DFT results

| formula | system | functional | remark | result |
|---|---|---|---|---|
| Pca2₁ Hf$_{0.75}$Zr$_{0.25}$O$_2$ with 6.25% Al on cation sites, compensated by vacancies on 1.56% of O sites | zero stress, single Hf$_{23}$Zr$_7$Al$_2$O$_{63}$ SQS, homogeneous polarization switching via the tetragonal phase | HSE06 on r2SCAN+rVV10 geometries | not checked against measurements; the tetragonal structure is distorted | switching barrier 49.7 meV per formula unit |
| Pca2₁ Hf$_{0.5}$Zr$_{0.5}$O$_2$ with 6.25% Ag on cation sites, compensated by vacancies on 4.69% of O sites | stress-free, single Hf$_{15}$Zr$_{15}$Ag$_2$O$_{61}$ special quasirandom structure, lowest-barrier path found without constraints for polarization reversal in 32 formula units | r2SCAN+rVV10 | not checked against measurements; its saddle is one of uniform reversal | switching barrier 15.6 meV per formula unit |
| polar orthorhombic (Pca21) Hf0.5Zr0.5O2 with Ba on 3.12% of the cation sites and compensating vacancies on 1.56% of the O sites | (001) film at +2% biaxial strain, one quasi-random Zr16Hf15BaO63 cell, lowest unconstrained path found for polarization reversal in 32 formula units | r2SCAN+rVV10 | not checked against measurements; the path passes a structure below both polar states; its saddle is one of uniform reversal | switching barrier 21.1 meV per formula unit |
| Co-doped wurtzite ZnO with Co on 4.17% of cation sites | stress-free, single Zn$_{46}$Co$_2$O$_{48}$ special quasirandom structure, lowest-barrier path found without constraints for polarization reversal in 48 formula units | DFT (LDA) | not checked against measurements; a structure has almost no gap, so the k-mesh may be too coarse | switching barrier 65.4 meV per formula unit |
| Pca2₁ HfO$_2$ with 12.5% Tb on cation sites, compensated by vacancies on 3.12% of O sites | stress-free, single Hf$_{28}$Tb$_4$O$_{62}$ special quasirandom structure, lowest-barrier path found without constraints for polarization reversal in 32 formula units | HSE06 on r2SCAN+rVV10 geometries | not checked against measurements; its saddle is one of uniform reversal | switching barrier 36.1 meV per formula unit |
| O-deficient orthorhombic Pca2_1 HfO$_2$ with uncompensated vacancies on 3.12% of the O sites | Hf$_{32}$O$_{62}$ supercell of a (111) film at +2% biaxial strain, uniform switching path through Pbcm with oxygen crossing the cation planes | HSE06 on r2SCAN+rVV10 geometries | not checked against measurements | switching barrier 201.9 meV per formula unit |
| (Sr, Zr)-codoped w-GaN with Sr on 4.17% and Zr on 4.17% of cation sites | stress-free, single Ga$_{44}$Sr$_2$Zr$_2$N$_{48}$ special quasirandom structure, lowest-barrier path found without constraints for polarization reversal in 48 formula units | DFT-PBEsol | not checked against measurements | switching barrier 97.1 meV per formula unit |
| (Ca, Hf)-codoped w-AlN with Ca on 16.7% and Hf on 16.7% of cation sites | (0001) film, +2% biaxial strain, one Al$_{32}$Ca$_8$Hf$_8$N$_{48}$ SQS, lowest-barrier unconstrained switching path found, 48 f.u. | DFT (LDA) | not checked against measurements | switching barrier 37.9 meV per formula unit |
| wurtzite AlN with Be on 16.7% of the cation sites and Si on 16.7% of the cation sites | stress-free, one quasi-random Al32Be8Si8N48 cell, uniform polarization reversal through the layered hexagonal structure | DFT (LDA) | not checked against measurements | switching barrier 268.2 meV per formula unit; energy of the reversed state relative to the start, with the dopants left in place 1.6 meV per formula unit; spontaneous polarization (half the charge switched along c) 143.5 μC/cm² |
| anion-substituted WZ GaN ([P] = 2.08% of anions) | σ = 0, Ga$_{48}$PN$_{47}$ cell, lowest unconstrained +P → −P path found for 48 f.u. | DFT (r2SCAN) | not checked against measurements | switching barrier 110.2 meV per formula unit |
| Pca2₁ Hf$_{0.5}$Zr$_{0.5}$O$_2$ with 3.12% Be on cation sites, compensated by vacancies on 1.56% of O sites | (001) film, -2% biaxial strain, one Zr$_{16}$Hf$_{15}$BeO$_{63}$ SQS, lowest-barrier unconstrained switching path found, 32 f.u. | r2SCAN+rVV10 | not checked against measurements | switching barrier 28.2 meV per formula unit |
| Pca2₁ Hf$_{0.5}$Zr$_{0.5}$O$_2$ with 6.25% Mg on cation sites, compensated by vacancies on 3.12% of O sites | film orientation (111), biaxial strain -2%, one Hf$_{15}$Zr$_{15}$Mg$_2$O$_{62}$ SQS, switching path: uniform, via tetragonal | DFT (r2SCAN) | not checked against measurements; the tetragonal structure is distorted | switching barrier 24.6 meV per formula unit; energy of the reversed state relative to the start, with the dopants left in place 14.5 meV per formula unit; spontaneous polarization (half the charge switched along c) 43.6 μC/cm² |
| (Sr, Ti)-codoped w-GaN with Sr on 4.17% and Ti on 4.17% of cation sites | 0 GPa, one Ga$_{44}$Sr$_2$Ti$_2$N$_{48}$ quasirandom supercell, spatially uniform +P to −P switching through P6_3/mmc | DFT (LDA) | not checked against measurements | switching barrier 430.1 meV per formula unit; energy of the reversed state relative to the start, with the dopants left in place 4.0 meV per formula unit; spontaneous polarization (half the charge switched along c) 133.2 μC/cm² |
| Pca2₁ HfO$_2$ with 6.25% La on cation sites, compensated by vacancies on 1.56% of O sites | (111) thin film, in-plane biaxial strain 0%, one Hf$_{30}$La$_2$O$_{63}$ quasirandom supercell, homogeneous ferroelectric switching along the Pbcm path in which O²⁻ penetrates the cation planes | HSE06 on r2SCAN+rVV10 geometries | not checked against measurements | switching barrier 178.2 meV per formula unit |
| wurtzite Al0.75Sc0.25N with Hf on 6.25% of the cation sites and compensating vacancies on 2.08% of the cation sites | (0001) film at +1% biaxial strain, one quasi-random Al32Sc12Hf3N48 cell, uniform polarization reversal through the layered hexagonal structure | r2SCAN+rVV10 | not checked against measurements | switching barrier 146.3 meV per formula unit; energy of the reversed state relative to the start, with the dopants left in place 9.0 meV per formula unit; spontaneous polarization (half the charge switched along c) 94.7 μC/cm² |
| wurtzite AlN with Mg on 8.33% of the cation sites and Zr on 8.33% of the cation sites | (0001) film at -1% biaxial strain, one quasi-random Al40Mg4Zr4N48 cell, uniform polarization reversal through the layered hexagonal structure | r2SCAN+rVV10 | not checked against measurements | switching barrier 396.0 meV per formula unit; energy of the reversed state relative to the start, with the dopants left in place 4.6 meV per formula unit; spontaneous polarization (half the charge switched along c) 129.2 μC/cm² |